[PBEsol] Nb5Ga [P2/m] (remark: doubtful: it relaxed to a cell whose proportions differ from the given one's by over 8%): K0 = 177 GPa
[PET-MAD-S 1.6 (machine-learned potential)] RbCd5 [P6/mmm]: K0 = 31 GPa
[PET-OMat-S (machine-learned potential)] MnAgGa [#194]: K0 = 85 GPa
[PBEsol] Hg5Se3Te2 [#44]: K0 = 47 GPa